Computed values

When ordered Sn$_{0.5}$Ge$_{0.5}$InN$_{2}$ (I$\bar{4}$2m) is calculated with SevenNet-l3i5 (machine-learned potential) (remark: without LO-TO splitting), the highest Γ-point phonon frequency is 584 cm⁻¹.
We ran PET-OMAD-S+D3(BJ) (machine-learned potential) on Ga$_{2}$AlAs$_{3}$ (Cmc2$_{1}$) and found that its shear sound speed (polycrystalline) is 2.696 km s⁻¹ and its Debye temperature from elastic wave velocities is 318.5 K.
When ordered Sc$_{0.5}$In$_{0.25}$Al$_{0.25}$N (P3m1) is calculated with PBEsol (remark: without LO-TO splitting), the highest Γ-point phonon frequency is 731 cm⁻¹.
We ran r2SCAN on ScKF$_{4}$ (P4/mmm) (in the unit cell of ScAgF$_{4}$) and found that its static relative permittivity is 10.3.
When GdCuMnGe2 (I-4m2) is calculated with N12, the formation energy is -0.54 eV/atom.
We ran HSE06 on ordered Ba$_{0.25}$Sr$_{0.5}$Ca$_{0.25}$Se (Cmmm) and found that its theoretical energy gap is 2.88 eV.
We ran SevenNet-0 (machine-learned potential) on ScFe$_{2}$In (Fm$\bar{3}$m) and found that its formation energy is -0.05 eV/atom.
When Al$_{3}$P$_{2}$As (C222) (at 1.5 GPa) is calculated with HSE06, the theoretical minimum vertical band gap is 2.152 eV.
We ran rVV10 on Sn3Pt2S8Se2 (P3m1) (-1% uniaxial strain along [11-20]) (remark: doubtful: the gap is so narrow that the bands may be crossed or inverted) and found that its theoretical minimum vertical band gap is 1.181 eV.
When Y5In (P4/mmm) is calculated with TM, the near-Fermi-level density of states (DOS, window half-width ≈ 0.4 eV) is 1.384 states/eV per atom.
When Cs4TeSeS4 (Cm) is calculated with SevenNet-l3i5 (machine-learned potential), the average volume per atom is 39.4 Å³ per atom.
We ran LDA on RbNa2F3 (Immm) and found that its formation energy is -2.99 eV/atom.